First-principles data

Q: What does ωB97M-V//ωB97X-D3(BJ) give for gaseous Sn(OEt)4 (name: tetraethoxotin)?
A: The O 2p share of the orbital emptied by vertical ionization is 74 %, the H 1s share of the orbital emptied by vertical ionization is 12 %, the C 2p share of the orbital emptied by vertical ionization is 11 % and the root-mean-square radius of the orbital emptied by vertical ionization is 1.9 Å.